DFT results

Compound, Symmetry, Functional, Result
In4SiS4, "Pa-3, cubic", DFT (r2SCAN), position of the hole polaron level relative to the valence band edge 0.49 eV; hole self-trapping energy 0.07 eV
Mg3NF3, "Pm-3m, cubic", DFT (r2SCAN), position of the hole polaron level relative to the valence band edge 2.59 eV; hole self-trapping energy 1.05 eV; self-trapped hole (STH) migration energy 0.50 eV
Ca4Al2Si2O11, "C2, monoclinic", DFT (r2SCAN), position of the hole polaron level relative to the valence band edge 2.03 eV; hole self-trapping energy 0.83 eV
PrVO4, I41/amd, r²SCAN+rVV10, position of the hole polaron level relative to the valence band edge 0.88 eV; hole self-trapping energy 0.378 eV
fergusonite neodymium orthoniobate, -, DFT (r2SCAN), position of the hole polaron level relative to the valence band edge 1.37 eV; hole self-trapping energy 0.393 eV
strontium orthogermanate, "I4/mmm, tetragonal", DFT (r2SCAN), position of the hole polaron level relative to the valence band edge 1.48 eV; hole self-trapping energy 0.473 eV
MgZr2O5, Cmcm, DFT (r2SCAN), position of the hole polaron level relative to the valence band edge 2.30 eV; hole self-trapping energy 0.77 eV; energy level above the VBM of a hole self-trapped on O 2.30 eV
geikielite (MgTiO3), R-3, DFT (r2SCAN), position of the hole polaron level relative to the valence band edge 1.94 eV; hole self-trapping energy 0.696 eV
hardystonite (Ca2ZnSi2O7), -, DFT (r2SCAN), position of the hole polaron level relative to the valence band edge 2.29 eV; hole self-trapping energy 0.931 eV
Zr3SnO8, P-43m, DFT (r2SCAN), position of the hole polaron level relative to the valence band edge 1.83 eV; hole self-trapping energy 0.698 eV
Cs2CeO3, "Cmc2_1, orthorhombic", DFT (r2SCAN), position of the hole polaron level relative to the valence band edge 1.24 eV; hole self-trapping energy 0.51 eV; energy level above the VBM of a hole self-trapped on O 1.24 eV
AlGeO3, "P-31m, trigonal", DFT (r2SCAN), position of the hole polaron level relative to the valence band edge 1.15 eV; hole self-trapping energy 0.23 eV
CaHg(CO3)2, "R-3, rhombohedral", DFT (r2SCAN), position of the hole polaron level relative to the valence band edge 1.51 eV; hole self-trapping energy 0.54 eV
Bi2GeO5, Cmc21, DFT (r2SCAN), position of the hole polaron level relative to the valence band edge 1.16 eV; hole self-trapping energy 0.38 eV; energy level above the VBM of a hole self-trapped on O 0.00 eV
YSc3O6, "P2_1/m, monoclinic", DFT (r2SCAN), position of the hole polaron level relative to the valence band edge 1.44 eV; hole self-trapping energy 0.321 eV
CsBSe3, "P2_1/c, monoclinic", DFT (r2SCAN), position of the hole polaron level relative to the valence band edge 0.62 eV; hole self-trapping energy 0.13 eV